Computed values

formula; space group; system; method; remark; result
monoclinic HfO2; P21/c; interstitial Au, net spin 0 μB at charge +3 and 1 μB at charge +2; HISS; "one charge is never the lowest (negative U); from an extrapolated curve; such barriers missed their lab check, and real ones can be far lower"; classical barrier to electron trapping by the defect in charge state +3, from configuration-coordinate curves 0.87 eV
diamond cubic silicon; -; substitutional palladium (PdSi), net spin moment: 0 μB for charge 0, 1 μB for charge -1; HSE06; "the spin is unsure; the carrier changes its orbital on the way; from an extrapolated curve; such barriers missed their lab check, and real ones can be far lower"; classical barrier to electron trapping by the defect in charge state 0, from configuration-coordinate curves 0.02 eV
wurtzite gallium nitride; -; indium–vacancy defect pair (InGa–VN), net spin moment: 0 μB for charge +3, 1 μB for charge +2; r²SCAN; "one charge would lose its carrier to a band; from an extrapolated curve; such barriers missed their lab check, and real ones can be far lower"; "classical barrier to electron trapping by the defect in charge state +3, from configuration-coordinate curves 1.18 eV; electron capture barrier from Marcus theory (initial charge state +3) 1.71 eV; Marcus barrier height for hole trapping at the defect with charge +2 0.53 eV"
β-Si3N4; P63/m; Si on N's site next to a vacancy of N, on the N site with 3 Si neighbours at a mean 1.73 Å and the N site with 3 Si neighbours at a mean 1.74 Å, net spin 1 μB at charge +3 and 0 μB at charge +2; r²SCAN; "the pair isn't bound at some charges; one charge would lose its carrier to a band; such barriers missed their lab check, and real ones can be far lower"; classical hole capture barrier at charge +2 from the configuration coordinate diagram 0.40 eV
4H-silicon carbide; -; fluorine replacing carbon (FC), hexagonal C site, spin moment 1 μB in charge state 0 and 0 μB in charge state -1, metastable in charge state 0; HSE06; such barriers missed their lab check, and real ones can be far lower; "classical barrier to electron trapping by the defect in charge state 0, from configuration-coordinate curves 0.03 eV; electron capture barrier from Marcus theory (initial charge state 0) 0.03 eV"
InGaZnO4; P2/m; Sb on Ga's site, with its cations ordered, net spin 1 μB at charge +1 and 0 μB at charge 0; r²SCAN; "one charge is never the lowest (negative U); such barriers missed their lab check, and real ones can be far lower"; "classical barrier to electron trapping by the defect in charge state +1, from configuration-coordinate curves 0.12 eV; classical hole capture barrier at charge 0 from the configuration coordinate diagram 0.09 eV"